DFT results

[r2SCAN] ordered PdGe0.75Si0.25 [Pm]: product of resistivity and electron mean free path along the least favourable axis = 20.0 ×10⁻¹⁶ Ω m²